DFT results

Calculations on Cs8K2Cu2O4TeS (space group I4/mmm) with MACE-MPA-0+D3(BJ) (machine-learned potential) yield a transverse speed of sound in a polycrystal of 1.585 km/s and an elastic Debye temperature of 162.2 K.